First-principles data

When Be<sub>2</sub>PN<sub>3</sub> (Cmc2<sub>1</sub>) is calculated with derived from r2SCAN and from AFQMC on cohesion (with the RPA's size correction), the AFQMC cohesive energy density is 0.687 eV/Å³.

We ran derived from r2SCAN and from AFQMC on cohesion (with the RPA's size correction) on calcite-type scandium orthoborate and found that its AFQMC cohesive energy density is 0.696 eV/Å³.